Within PBEsol at r2SCAN's lattice, the nitrogen–boron complex (N_{Si}–B_{Si}) in Si (charge 0, C3v symmetry, local vibrational mode: the highest of 2, 2-fold degenerate) is found to have a harmonic mode frequency ω (64-site supercell, Brillouin zone sampled at one point) of 703 cm-1.